crystal	space group	functional	remark	E_onset (direct absorption, α = 1/μm) [eV]	calculated onset–gap separation (E_onset − E_gap) [eV]	E_onset (direct absorption, α = 10/μm) [eV]	direct absorption coefficient at 589 nm [per μm]	photovoltaic efficiency limit of a 0.5 μm film from direct optical transitions [%]
Dy(HCO2)3	R3m	r2SCAN shifted to the HSE06 gap	4f levels left out	6.11	0.24	7.00	0.00	0.0
K3NaTh2O6	C2/c, monoclinic	r2SCAN shifted to the HSE06 gap	-	5.71	0.44	6.20	0.00	0.0
C10H8CuN10	P21/c	r2SCAN+rVV10 shifted to the HSE06 gap	-	3.71	0.13	4.30	0.00	0.4
Na3BiO(OH)4·2H2O	P-1, triclinic	r2SCAN+rVV10 shifted to the HSE06 gap	-	5.49	0.08	5.64	0.00	0.0
MgGaF5	C2221	r2SCAN shifted to the HSE06 gap	-	8.45	0.11	9.04	0.00	0.0
CsTlTiF6	P312	r2SCAN shifted to the HSE06 gap	-	5.33	0.04	5.33	0.00	0.0
Hf3O3N2	Cmc2_1, orthorhombic	r2SCAN shifted to the HSE06 gap	-	4.68	0.09	4.97	0.00	0.0
CeMgInCl6	P-31c, trigonal	r2SCAN+U shifted to the HSE06 gap	-	5.17	0.80	6.64	0.00	0.0
La2ZnSnO6	R-3	r2SCAN shifted to the HSE06 gap	-	5.45	0.64	5.83	0.00	0.0
CPO2NF2	I-4, tetragonal	r2SCAN+rVV10 shifted to the HSE06 gap	-	7.85	0.02	7.99	0.00	0.0
KSrMnBr5	C2/c, monoclinic	r2SCAN+U+rVV10 shifted to the HSE06 gap	-	5.08	0.11	5.87	0.00	0.0
CaSbO3	R3, rhombohedral	r2SCAN shifted to the HSE06 gap	-	3.56	0.10	3.99	0.00	1.0
LiInSi2O6	C2/c	r2SCAN shifted to the HSE06 gap	-	5.93	0.24	7.09	0.00	0.0
CsRbBr2	P4/mmm, tetragonal	r2SCAN+rVV10 shifted to the HSE06 gap	-	5.68	0.09	6.18	0.00	0.0
Mn3Ti5O16	Cm, monoclinic	r2SCAN+U shifted to the HSE06 gap	-	3.57	0.13	3.81	0.00	1.0
GaAlN2	P3m1, trigonal	r2SCAN shifted to the HSE06 gap	-	4.24	0.02	5.14	0.00	0.0